Simulation summary

crystal  space group  system  theory  remark  result
PdTa2S4Se2  Cm  substitutional Hf on the Ta site (next to 3 S and 4 Se), x_Hf = 16.7%  PBE+D3(BJ)  doubtful  electronic DOS in a window of about ±0.4 eV centered on the Fermi energy 0.205 states/eV per atom
Rb2SnBr2Cl4  I4/mmm  -  SevenNet-l3i5 (machine-learned potential)  -  maximum zone-centre phonon frequency ω_max of the modelled cell 271.3 1/cm; energy of mixing ΔE_mix (reference states: Rb2SnBr6 and Rb2SnCl6, both in space group Fm-3m) 4.584 meV atom⁻¹
GeSiO4  Cmmm  neutral O vacancy (next to 2 Ge and 1 Si), under -1.5% of biaxial strain in the (001) plane ({001} on the underlying tetragonal axes), 24-atom cell  GGA-PBEsol  -  average outward breathing displacement of the defect's nearest neighbours -0.094 Å; maximum host-atom displacement 0.177 Å
orthorhombic barium diiodide(001)  -  10.8 Å slab  GGA-PBE  -  E_surf 0.1 J m⁻²
ZrTi4N5(001)  Immm  22.7 Å slab  revPBE  -  electronic DOS in a window of about ±0.2 eV centered on the Fermi energy 0.440 states/eV per atom
AgInSe2 (silver indium diselenide)  P4/nmm  (100) surface, 5.9 Å slab  GGA-PBEsol  -  average nearest-neighbor distance 2.666 Å; film thickness (nucleus to nucleus) 4.076 Å; minimum interatomic distance 2.570 Å
GaAl4P3As2  R3m  -  PET-OMAD-S (machine-learned potential)  -  lowest optical-branch frequency at the BZ center (negative for an imaginary mode) 49.85 1/cm
Al5P2As3  R3m  Pb substituting for Al (site 3 of 5), 1 in 15  PBEsol+D3(BJ)  doubtful  M_tot per cell 0.000 μB; maximum site-projected spin moment 0.000 μB
In2GaAlSb4  R3m  neutral antisite In on the Sb sublattice (next to 1 Ga and 3 In), 32-atom supercell, referenced to the pure elements  MACE-MPA-0 (machine-learned potential)  -  defect formation enthalpy ΔHf 1.0 eV
L21 Co2MnSi(110)  -  7.8 Å slab  DFT-LDA  -  average nearest-neighbor distance 2.327 Å; film thickness (nucleus to nucleus) 6.007 Å; minimum interatomic distance 2.262 Å
SnGe2O6(001)  C2/c  5.3 Å slab  HSE  -  calculated E_gap 2.7 eV
Lu2VAsS8  I-4m2  -  vdW-DF-C09  -  formation energy from the elements -1.1 eV atom⁻¹